Task: estimate the r²SCAN+rVV10 result for a C$_{6}$H$_{2}$Cl$_{3}$OTl(001) slab (C2/c) (top layer H, then Cl).
Answer: surface energy 0.13 J/m2

Q: What does r²SCAN+rVV10 give for the (001) surface of TiSe3 (P21/m) (ending in 2 Se over Ti, from the bulk band edges)?
A: The ionization energy is 5.09 eV.

Q: What does r²SCAN with HSE06 band edges give for the arsenic self-interstitial in SbO(AsO$_{4}$) (P2$_{1}$2$_{1}$2$_{1}$) (in the growth that favours it most) (remark: further charges may be stable)?
A: The formation energy with Fermi level in mid gap is 1.61 eV.

Task: estimate the PBE0 result for the complex formed by carbon incorporated on the oxygen sublattice and calcium incorporated on the gallium sublattice in beta-gallia (remark: the host may rearrange around C_O–Ca_Ga(+1); the host may rearrange around C_O(+2)).
Answer: binding energy (positive if they attract) (C_O(+2) + Ca_Ga(-1) → C_O–Ca_Ga(+1)) 1.08 eV